| formula | symmetry | functional | lattice constant a [Å] | lattice constant c [Å] |
|---|---|---|---|---|
| Sc₄MnGa₃ | I4/mcm | DFT-PBE | 10.73 | 5.266 |